| crystal | symmetry | system | functional | lowest optical phonon at the zone centre (negative if imaginary) [cm⁻¹] |
|---|---|---|---|---|
| monoclinic Zn4SeS2Te | No. 8 | uniaxial strain ε = +1.2% along [100] | PET-OMat-S (machine-learned potential) | 44.67 |
| hexagonal ZnCsAs | No. 194 | - | GAM | 19.33 |
| tetragonal GaZn2AuLa | No. 119 | - | GGA-PBEsol | 45.09 |
| orthorhombic Ru2V | No. 71 | cell parameters taken from VNi2 | HISS | 133.2 |
| orthorhombic In3PSb2 | No. 44 | - | AM05 | 38.16 |
| orthorhombic TlZr4Sc | No. 65 | - | HSE | 76.76 |
| trigonal In2Se (indium(I) selenide) | No. 164 | cell parameters taken from In2Te | r²SCAN | 53.40 |
| rhombohedral GeSc2Te4 | No. 166 | (0001) biaxial strain, ε = +0.5% | r²SCAN+rVV10 | 44.07 |